| Compound | Space group | Method | Result |
|---|---|---|---|
| C4H6CdClN3O3S | P-1 | r2SCAN+rVV10 | valence-band density-of-states effective mass 5.1 m0; effective valence band density of states (300 K) 2.9e+20 per cm³; energy spacing of the two uppermost valence bands 0.09 eV |
| CdICl | P21/m | r2SCAN+rVV10 | valence-band density-of-states effective mass 1.8 m0; effective valence band density of states (300 K) 5.8e+19 per cm³; energy spacing of the two uppermost valence bands 0.32 eV |
| KGeF3 | P2_1/m, no. 11 | r2SCAN+rVV10 | valence-band density-of-states effective mass 3.8 m0; effective valence band density of states (300 K) 1.8e+20 per cm³; energy spacing of the two uppermost valence bands 1.01 eV |
| AuSO4 | P-1 | r2SCAN+rVV10 | valence-band density-of-states effective mass 5.0 m0; effective valence band density of states (300 K) 2.8e+20 per cm³; energy spacing of the two uppermost valence bands 0.69 eV |
| In2V3Cl8 | C2/m, no. 12 | r2SCAN+U+rVV10 | valence-band density-of-states effective mass 8.0 m0; effective valence band density of states (300 K) 5.7e+20 per cm³; separation of the two highest valence bands in the VBM spin channel 0.00 eV |
| Al2Si2O5(OH)4 | Cc, no. 9 | r2SCAN+rVV10 | valence-band density-of-states effective mass 20 m0; effective valence band density of states (300 K) 2.2e+21 per cm³; energy spacing of the two uppermost valence bands 0.00 eV |
| stibioclaudetite (SbAsO3) | - | r2SCAN+rVV10 | valence-band density-of-states effective mass 6.1 m0; effective valence band density of states (300 K) 3.7e+20 per cm³; energy spacing of the two uppermost valence bands 0.00 eV |
| In2S3 | Cm, no. 8 | r2SCAN+rVV10 | valence-band density-of-states effective mass 3.8 m0; effective valence band density of states (300 K) 1.9e+20 per cm³; energy spacing of the two uppermost valence bands 0.19 eV |
| CoTeCl | C2/m | r2SCAN+rVV10 | valence-band density-of-states effective mass 10 m0; effective valence band density of states (300 K) 8.2e+20 per cm³; energy spacing of the two uppermost valence bands 0.19 eV |
| damaraite (Pb3O2(OH)Cl) | - | r2SCAN+rVV10 | valence-band density-of-states effective mass 4.4 m0; effective valence band density of states (300 K) 2.3e+20 per cm³; energy spacing of the two uppermost valence bands 0.00 eV |
| RbGeH | P2_1/m, no. 11 | r2SCAN+rVV10 | valence-band density-of-states effective mass 2.1 m0; effective valence band density of states (300 K) 7.8e+19 per cm³; energy spacing of the two uppermost valence bands 0.64 eV |
| SnSO4 | P-1, no. 2 | r2SCAN+rVV10 | valence-band density-of-states effective mass 1.3 m0; effective valence band density of states (300 K) 3.6e+19 per cm³; energy spacing of the two uppermost valence bands 0.94 eV |